First-principles data

aluminum nitride, Ga–vacancy complex (Ga_Al–V_Al), charge -2, spin 1/2, about Cs symmetry, nucleus: Al with 4 N at 1.80 to 1.93 Å, 3.8 Å from the atom with the most spin, mean of 2 alike; PBEsol on HSE06 geometries; ²⁷Al quadrupolar coupling constant: -8.32 MHz; spin density integrated over the atom's Voronoi cell: 0.001 electrons
alpha-alumina, Al-site Re, charge -1, spin 1/2, about C1 symmetry, nucleus: Al with 6 O at 1.81 to 1.98 Å, 3.47 Å from the atom with the most spin; PBEsol on HSE06 geometries; ²⁷Al quadrupolar coupling constant: -4.04 MHz; spin density integrated over the atom's Voronoi cell: 0.004 electrons